{"formula": "methylated amorphous SiO2 with 2.8 × 10¹⁴ Si-CH3/cm² and 1.4 × 10¹⁴ OH/cm² (SiOCH model)", "case": "reaction O-H* + Si(nPr)Cl3 → O-Si(nPr)Cl2* + HCl (Si(nPr)Cl3 = trichloro(propyl)silane), supercell area 1.45 nm², p_gas = 10 Pa", "xc": "transition-state theory on ωB97M-V//r²SCAN+rVV10", "remark": "r2SCAN+rVV10 missed its lab check on sticking probabilities; one patch of a glass that a learned potential made; the slab may have a lower form", "Arrhenius activation energy of the reaction from the adsorbed state at 250 °C [eV]": 1.09, "lg(k/s⁻¹) for the reaction starting from the adsorbed state, 250 °C": 0.6, "lg(k_rev/s⁻¹), T = 250 °C": -2.6, "log10 γ (γ = reaction probability per collision) at 250 °C": -11.1}
{"formula": "clean Cu(111)", "case": "reaction Ru(dmbd)(CO)3 → Ru(dmbd)(CO)2* + CO* (Ru(dmbd)(CO)3 = tricarbonyl(2,3-dimethylbutadiene)ruthenium) at a full inhibitor layer of pyridine (bound by pyridine → C5H4N* + ½ H2; 4.7 per nm²), less one molecule per cell,, supercell area 1.48 nm², p_gas = 10 Pa", "xc": "transition-state theory on rev-vdW-DF2//r²SCAN+rVV10", "remark": "not checked against measurements; an unconfirmed saddle; with estimated vibrations", "Arrhenius activation energy of the reaction from the adsorbed state at 250 °C [eV]": 2.18, "lg(k/s⁻¹) for the reaction starting from the adsorbed state, 250 °C": -9.9, "lg(k_rev/s⁻¹), T = 250 °C": -1.4, "base-10 logarithm of the per-site forward rate in s⁻¹ at 250 °C, assuming no reverse reaction": -17.9}
{"formula": "amorphous Al2O3 surface with an OH density of 7.2 nm⁻²", "case": "reaction O-H* + AlMe2(OiPr) → O-AlMe2* + iPrOH (AlMe2(OiPr) = isopropoxodimethylaluminium) at a full inhibitor layer of (dimethylamino)trimethylsilane (bound by SiMe3(NMe2) + H* → SiC3H9* + C2H7N; 2.7 per nm²), supercell area 1.11 nm², p_gas = 10 Pa", "xc": "transition-state theory on HSE06-D3(BJ)//r²SCAN+rVV10", "remark": "not checked against measurements; from a constrained structure, not a true saddle; one patch of a glass that a learned potential made; the slab has a lower form; the top may be a constrained point on the way into the layer; with estimated vibrations", "Arrhenius activation energy of the reaction from the adsorbed state at 250 °C [eV]": 1.00, "lg(k/s⁻¹) for the reaction starting from the adsorbed state, 250 °C": 3.5, "lg(k_rev/s⁻¹), T = 250 °C": 1.6, "log10 γ (γ = reaction probability per collision) at 250 °C": -7.8}
{"formula": "amorphous Ta2O5 surface with an OH density of 4.7 nm⁻²", "case": "reaction Ru(tmm)(CO)3 → Ru(tmm)(CO)2* + CO (Ru(tmm)(CO)3 = tricarbonyl(trimethylenemethane)ruthenium) at a full inhibitor layer of (dimethylamino)trimethylsilane (bound by SiMe3(NMe2) + H* → SiC3H9* + C2H7N; 3.9 per nm²), less one molecule per cell,, supercell area 1.27 nm², p_gas = 10 Pa", "xc": "transition-state theory on optB88-vdW//r²SCAN+rVV10", "remark": "not checked against measurements; one patch of a glass that a learned potential made; the slab has a lower form; with estimated vibrations", "Arrhenius activation energy of the reaction from the adsorbed state at 250 °C [eV]": 1.97, "lg(k/s⁻¹) for the reaction starting from the adsorbed state, 250 °C": -6.2, "lg(k_rev/s⁻¹), T = 250 °C": 11.4, "log10 γ (γ = reaction probability per collision) at 250 °C": -18.5}